Computed values

Calculations on MgSe2 in R-3m with WC yield a volume per atom of 24.6 Å³ per atom. With PBEsol, we obtain for Sc2GeO4 in #227 a volume per atom of 12.9 Å³ per atom. With PBEsol, we obtain for ordered GaP0.5As0.5 in #164 a volume per atom of 17.8 Å³ per atom. Calculations on HfTaAl in P63/mmc with BEEF-vdW yield a volume per atom of 18.4 Å³ per atom. With r2SCAN+D3(BJ), we obtain for NbPt2SSe5 in #156 a volume per atom of 21.5 Å³ per atom. With PET-OMAD-S (machine-learned potential), we obtain for the Ag-Cu-Al compound Ag2Cu3Al5 in #8 (-1.6% biaxial strain in the (100) plane) a volume per atom of 14.7 Å³ per atom. With HSE06+D3, we obtain for C2N2O6S2 in #15 a volume per atom of 13.2 Å³ per atom. Calculations on the Zr-Nb-Mn compound ZrNb2Mn in #123 (+1.5% uniaxial strain along [110]) with SevenNet-l3i5 (machine-learned potential) yield a volume per atom of 18.0 Å³ per atom. With PET-OMat-S (machine-learned potential), we obtain for strontium aluminum niobate in #225 (+2.25% biaxial strain in the (111) plane) a volume per atom of 12.6 Å³ per atom. With HSE06, we obtain for the Ti-Mn-Co-Sn compound TiMnCoSn in #216 a volume per atom of 13.5 Å³ per atom. Calculations on Ni3In in P63/mmc with CHGNet 0.3.0 (machine-learned potential) yield a volume per atom of 13.0 Å³ per atom. With PBEsol, we obtain for the Mn-Fe-Ni compound MnFe2Ni in #123 (-1.6% biaxial strain in the (001) plane) (remark: doubtful) a volume per atom of 10.3 Å³ per atom.